## PtSSe over PtS₂ (Se, Pt and S planes from the bottom up) at the AbC AbC/AbC BcA midpoint stacking, bottom-up stacking notation, uppercase anions, strained into a commensurate 1×1 cell
rev-vdW-DF2 results
remark: not checked against measurements
electrostatic potential step (vacuum above minus below): -525.8 mV

## clean TiN(100) surface, surface Ti atom (bonded to 5 N, and to Cl of the adsorbate; 0.1 Å below the adsorbate-free surface's top heavy atom; one of 3 alike) beside the adsorbed product of the step AlCl3 → AlCl2* + Cl*, surface concentration Γ = 0.86 nm⁻²
RPBE ΔSCF on r²SCAN+rVV10 geometries results
remark: its lab check passed, but had no case like this; the product may have lower forms
core-level Ti 2p3/2 binding-energy shift (relative to the substrate's own line): 0.14 eV